r2SCAN+rVV10 gives a (331)-oriented zinc-blende magnesium telluride surface (remark: may be polar) a surface energy of 0.65 J m-2.

r2SCAN meta-GGA gives Ta4FeCo3Ge4 in P-43m a modulus of elasticity in shear of 108 GPa and an E of 275 GPa.

HSE06 hybrid DFT predicts that AgCd2GaO4 in I-42m has a computed E<sub>g</sub>^dir of 1.24 eV and a computed band gap with SOC of 1.06 eV.

r2SCAN+U predicts that Ag8Mn7ThF48 in P1 has a heat of formation of -2.21 eV/atom.

r2SCAN meta-GGA predicts that the (101) surface of Zn12AuHf11O36 in P1 (remark: may be polar) has a surface energy of 1.47 J m-2.

r2SCAN meta-GGA predicts that α-BaZn2As2 in Pnma (elements: metals) (remark: another defect is cheaper) has an energy cost of the most favourable interchange of two atoms of different species of 3.20 eV.

r2SCAN meta-GGA predicts that a (0001)-oriented trigonal Li<sub>12</sub>Zr<sub>26</sub>N<sub>39</sub> surface in P-3 has a WF of 3.93 eV.

r2SCAN meta-GGA predicts that a (0001)-oriented rhombohedral CaScHf<sub>2</sub>N<sub>4</sub> surface in R-3m has a WF of 3.35 eV.